Simulation summary

Crystal & Case & Method & Remark & hop distance over the barrier [Å] & Maximum displacement of any glass atom between the initial and final states of the hop [Å] & Hopping barrier for that one jump from its shallower minimum, using coarser settings [eV] & Activation energy for that single hop out of the deeper well (coarser computational settings) [eV] \\
\hline
H₁₂Si₁₀₈ model of a-Si:H with 10% H & one Ar atom, at the diffusion bottleneck of one model cell, within a ring of 11 silicon atoms, centred 1.8 Å from the nearest atom of the undistorted glass, with a closest contact of 2.40 Å between Ar and H & r2SCAN+rVV10 & a learned potential made the glass; bonds of the glass change & 7.3 & 1.9 & 1.09 & 4.43 \\
compacted SiO₂ glass & one N2 molecule, at the migration bottleneck of one glass model, inside a ring with 7 Si and 7 O members, centred 1.85 Å from the nearest atom before gas insertion, tightest contact 2.38 Å from guest N to host O & r2SCAN+rVV10 & the glass is a bond-switching model & 7.2 & 0.3 & 2.07 & 2.11 \\